Simulation summary

crystal; symmetry; case; lab value; method; remark; result
cadmium gallate (CdGa2O4); R3m; -; -; GFN1-xTB (tight binding); -; "shear modulus (VRH average) 11.24 GPa; Young's modulus (Voigt–Reuss–Hill average) 31.41 GPa; elastic stiffness c11 111.8 GPa; elastic stiffness c12 75.61 GPa; elastic stiffness c13 26.30 GPa; elastic stiffness c33 48.94 GPa"
bcc potassium metal; -; (0 0 1) surface, 15.6 Å thick layer; K (bcc, Im-3m): mean surface energy 0.149 J/m²; r2SCAN; -; surface energy per unit area 0.12 J/m2
Ge4TeSe3; R3m; -; -; GW (G₀W₀@PBE); -; theoretical band gap 0.35 eV
Hf2ZrMoSe4Te4; -; 2D slab; -; PET-OMat-S (machine-learned potential); -; mixing energy relative to isostructural HfZrSe2Te2 and HfMoSe2Te2 sheets 7.172 meV/atom
wurtzite gallium(III) nitride; -; (10-10) surface, 5.5 Å thick layer; -; Tersoff (force field); -; surface energy per unit area 1.88 J/m2
tungsten ruthenium oxide (WRuO4); Cmmm; -; -; PBE; -; "a-axis length 6.811 Å; lattice constant b 6.902 Å; cell parameter along the c axis 2.825 Å; mass density 8.725 g/cc; mean nearest-neighbor separation 1.973 Å; shortest interatomic distance 1.933 Å"
niobium chromium phosphide (NbCrP); Pnma; (0 0 1) surface, 3.7 Å thick layer; -; r2SCAN; -; "DOS near EF (about ±0.2 eV) 0.669 states/eV per atom; maximum atom-resolved spin moment 0.488 μB"
Nb-Al compound Nb3Al8; C2/m; -; -; PBE; -; heat of formation -0.34 eV per atom
lithium calcium phosphide (LiCaP); P-62m; (10-10) surface, 6.0 Å thick layer; -; LDA; doubtful: it includes the strain energy of another functional's geometry; surface energy per unit area 1.18 J/m2
TaHf5CN5; P3m1; P substituting for C, 1 of 4 replaced; -; r2SCAN; doubtful: the cells may differ in a second way, such as a distortion that only some of them made, so their differences needn't come from the stated change; DOS near EF (about ±0.4 eV) 0.265 states/eV per atom
GeSi5; P3m1; In substituting for Si (site 4 of 10), In doping level: 10%; -; HSE06; doubtful; "total spin moment ms of the cell 0.000 μB; maximum atom-resolved spin moment 0.000 μB"
Cu2GeSe4; I-42m; (1 0 1) surface, 4.8 Å thick layer; -; LDA; doubtful: it includes the strain energy of another functional's geometry; surface energy per unit area 0.48 J/m2